DFT results

ferroelectric LiNbO3, Cr_i center | DFT (r2SCAN) (remark: a lower state may be missing; the guest may have taken a host atom's site; this charge state isn't settled) | m_loc(Cr), q = +5, PAW-sphere projection: 1.07 Bohr magnetons | m_loc(Cr), q = +4, PAW-sphere projection: 1.87 Bohr magnetons